DFT results

crystal & symmetry & functional & result \\
\hline
Mo$_{2}$W$_{2}$SeTe$_{7}$ & #156 & r2SCANh & calculated band gap 0.90 eV \\
CsHoSe$_{2}$ & #166 & HISS & net moment 1.00 μB/atom \\